First-principles data

RhNbTiHf in P4mm, no. 99 by DFT (r2SCAN) -> nearest neighbours (Ti–Rh) 2.73 Å, nearest neighbours (Hf–Rh) 2.80 Å, nearest neighbours (Ti–Nb) 2.82 Å
Rh₂CrV in P4/mmm, no. 123 by DFT (r2SCAN) -> nearest neighbours (Cr–Rh) 2.64 Å, nearest neighbours (V–Rh) 2.64 Å
C₁₉H₁₄F₃N₃ in P1̄, no. 2 by r²SCAN+rVV10 -> nearest neighbours (C–H) 1.08 Å, nearest neighbours (C–N) 1.32 Å, nearest neighbours (C–F) 1.33 Å, nearest neighbours (C–C) 1.36 Å
ScTlCs₂F₆ in Fm3̄m, no. 225 by DFT (r2SCAN) -> nearest neighbours (Sc–F) 2.02 Å, nearest neighbours (Tl–F) 2.67 Å, nearest neighbours (Cs–F) 3.33 Å
Er₄Po₃S₄ in C2/m, no. 12 by r²SCAN+rVV10 -> nearest neighbours (Er–S) 2.64 Å, nearest neighbours (Po–Po) 3.00 Å, nearest neighbours (Er–Po) 3.14 Å
RhYSi₂ in R3̄m, no. 166 by DFT (r2SCAN) -> nearest neighbours (Rh–Si) 2.42 Å, nearest neighbours (Y–Si) 2.96 Å
ZrVCo4 in F-43m by DFT (r2SCAN) -> nearest neighbours (Co–Co) 2.39 Å, nearest neighbours (V–Co) 2.81 Å, nearest neighbours (Zr–Co) 2.82 Å
C5H4N4O in C2/c by r²SCAN+rVV10 -> nearest neighbours (H–O) 1.05 Å, nearest neighbours (C–H) 1.08 Å, nearest neighbours (N–N) 1.31 Å, nearest neighbours (C–N) 1.33 Å
RhLaAs in P6̄m2, no. 187 by DFT (r2SCAN) -> nearest neighbours (Rh–As) 2.47 Å, nearest neighbours (La–Rh) 3.24 Å
BaSi(BO3)2 in R-3 by DFT (r2SCAN) -> nearest neighbours (B–O) 1.37 Å, nearest neighbours (Si–O) 1.79 Å, nearest neighbours (Ba–O) 2.72 Å
K₄IO₆ in R3̄c, no. 167 by DFT (r2SCAN) -> nearest neighbours (I–O) 1.89 Å, nearest neighbours (K–O) 2.66 Å
KCe2Te6 in Amm2 by r²SCAN+rVV10 -> nearest neighbours (Te–Te) 2.92 Å, nearest neighbours (Ce–Te) 3.11 Å, nearest neighbours (K–Te) 3.55 Å
TcCs₂I₅Br in I4mm, no. 107 by r²SCAN+rVV10 -> nearest neighbours (Tc–Br) 2.54 Å, nearest neighbours (Tc–I) 2.73 Å, nearest neighbours (Cs–I) 3.99 Å
YLa₅Se₆ in C2/m, no. 12 by r²SCAN+rVV10 -> nearest neighbours (Y–Se) 2.91 Å, nearest neighbours (La–Se) 3.02 Å
Pb8O5(AsO4)2 in C2/m by DFT (r2SCAN) -> nearest neighbours (As–O) 1.69 Å, nearest neighbours (Pb–O) 2.19 Å
InLaAs in P4/nmm, no. 129 by r²SCAN+rVV10 -> nearest neighbours (In–As) 2.67 Å, nearest neighbours (La–As) 3.01 Å